First-principles data

Compound, Symmetry, Theory, Result
Ca-Pt-Sn compound CaPt2Sn2, "P4/nmm, #129", r²SCAN, calcium 3d density of states at the Fermi energy per eV per calcium atom 0.33; platinum 5d density of states at the Fermi energy per eV per platinum atom 0.26; tin 5s density of states at the Fermi energy per eV per tin atom 0.042; tin 5p density of states at the Fermi energy per eV per tin atom 0.41
Au-In compound Au5In6, "C2/m, #12", r²SCAN, gold 5d density of states at the Fermi energy per eV per gold atom 0.078; indium 5s density of states at the Fermi energy per eV per indium atom 0.14; indium 5p density of states at the Fermi energy per eV per indium atom 0.43
Cs3MnH6, Fm-3m, r²SCAN, manganese 3d density of states at the Fermi energy per eV per manganese atom 0.63; hydrogen 1s density of states at the Fermi energy per eV per hydrogen atom 0.18
Hf4Ir2Cu3, P-3m1, r²SCAN, hafnium 5d density of states at the Fermi energy per eV per hafnium atom 0.69; iridium 5d density of states at the Fermi energy per eV per iridium atom 0.22; copper 3d density of states at the Fermi energy per eV per copper atom 0.11